AlMo₂Sc (No. 99) / DFT-r2SCAN / formation energy: -0.21 eV/atom
H₅MnPa (No. 71) / DFT-r2SCAN / site moments (Pa): 0.46 μB / site moments (Mn): -0.50 μB
La₄Te₅Y (No. 139) / r2SCAN+rVV10 / mean Bader charge (La): 1.47 e / mean Bader charge (Y): 1.69 e / mean Bader charge (Te): -1.51 e
CaLa₈Rh₄ (No. 12) / DFT-r2SCAN / shear modulus: 12.5 GPa / Young's modulus: 33.1 GPa / Poisson ratio: 0.33 / density: 5.82 g/cm³ / hydrostatic bulk modulus: 31.0 GPa / universal anisotropy index: 0.61
C15H13Br2CoN5S (P-1) / r2SCAN+rVV10 / electrons per atom (filled shells, H 1s): 0.7 / band centre from the valence band top (filled shells, H 1s): -6.37 eV / electrons per atom (filled shells, S 3p): 4.4 / band centre from the valence band top (filled shells, S 3p): -2.54 eV / electrons per atom (filled shells, Br 4p): 5.6 / band centre from the valence band top (filled shells, Br 4p): -1.75 eV
Ni₄SnU (No. 216) / DFT-r2SCAN / states at the Fermi level per eV per atom of its element (U 6d): 0.33 / states at the Fermi level per eV per atom of its element (U 5f): 1.26 / states at the Fermi level per eV per atom of its element (Ni 3d): 0.79 / states at the Fermi level per eV per atom of its element (Sn 5s): 0.008 / states at the Fermi level per eV per atom of its element (Sn 5p): 0.40
Br₇RbSr₃ (No. 12) / r2SCAN+rVV10 / distance to the next valence band: 0.24 eV
C26H22N6S8 (P-1) / r2SCAN+rVV10 / interband ε2 (3 eV): 1.3 / interband ε2 (5 eV): 1.2
C10H9BrRu (P21/m) / r2SCAN+rVV10 / distance to the next valence band: 0.00 eV
Zn2MnBr8 (C2/m) / r2SCAN+U+rVV10 / calculated least direct gap: 0.31 eV
Au₃BiIn (No. 11) / DFT-r2SCAN / absorption of a small sphere in water (400 to 700 nm): 14 μm²/μm³ / absorption of a small sphere in water (700 to 1350 nm): 3.2 μm²/μm³
Bi₂Pd₉Zn (No. 123) / DFT-r2SCAN / mean Bader charge (Pd): -0.22 e / mean Bader charge (Zn): 0.54 e / mean Bader charge (Bi): 0.73 e